AlBN2 [P3m1] was studied in rev-vdW-DF2, where its volume per atom equals 12.4 Å³/atom.